First-principles data

## a Si vacancy near the interface of nitrided SiO2 on the polar faces of 4H-SiC, 6.4 Å into the 4H-SiC from interface 2, the C face, (000-1), of 4H-SiC against nitrided SiO2, at a site bonded to 4 C
hybrid DFT (HSE06) results
remark: one site in one model; a metastable level; the defect moves or rebonds away from this site; this method missed its lab check
E_t − E_v (+1/-1), 4H-SiC: 2.03 eV